Calculated properties

Cs2MoNaF6 (Fm-3m) (+1.2% biaxial strain in the (111) plane) was studied in DFT-PBE, where its V/N equals 19 Å3/atom. As measured, AlAs (zinc blende, F-43m) has a smallest direct gap of 3.03 eV (300 K). wurtzite AlAs was studied in r2SCAN+rVV10, where its calculated lowest direct bandgap equals 2.289 eV.